Computed values

compound & system & functional & remark & transition level above valence band of amorphous In2O3 (+1/0) [eV] & transition level below conduction band of amorphous In2O3 (+1/0) [eV] & transition level above valence band of amorphous HfO2 (+1/0) [eV] & transition level below conduction band of amorphous HfO2 (+1/0) [eV] \\
\hline
In substituting for Hf near the a-HfO2/a-In2O3 interface & 6-coordinated site (all O) in amorphous HfO2, 1.3 Å away from interface 1 & HSE06 hybrid DFT & one site in one model; one charge is only metastable; involves a charge at which the stack's own anions bond to each other; not converged with the cell's size; this method missed its lab check & 2.07 & -0.03 & 2.36 & 3.20 \\